OFR2 run on Ta₃Cu (space group P4/mmm, No. 123) finished: density of states within about 0.2 eV of the Fermi level = 0.935 states/eV per atom, mean Fermi velocity = 3.501 10⁵ m/s
r2SCAN run on beta-HfMo₂O₈ (space group C2/c, No. 15), under biaxial strain of +2% in the (001) plane, other dimensions fixed (remark: without LO-TO splitting) finished: highest zone-center phonon = 1024 cm-1
r2SCAN+rVV10 run on Ca₄N₂Se (space group Cmcm, No. 63) finished: theoretical smallest direct gap = 1.379 eV
PBEsol run on SrCa₂Zn₃ (space group P4/mmm, No. 123) finished: formation energy = -0.2 eV/atom
r2SCAN-L run on Rb₂TeCl₄I₂ (space group I4/m, No. 87) finished: volume = 35 Å³/atom
PET-OMAD-S (machine-learned potential) run on PbGe8Si3 (space group P3m1), at 4 GPa (remark: without LO-TO splitting) finished: highest zone-center phonon = 402 cm-1
PET-OMAD-S (machine-learned potential) run on Mg3Zn2Te5 (space group I-4m2) finished: volume = 31 Å³/atom
PBEsol run on Cs₂Cd₂SnTe₄ (space group C2/m, No. 12), uniaxial strain ∥ [100]: -2% finished: energy relative to the unstrained cell = 1.729 meV/atom, uniaxial stress, positive in tension = -0.758 GPa